PbSb4Te7 (space group P-3m1) by LDA -> calculated electronic gap between occupied and empty levels 0.019 eV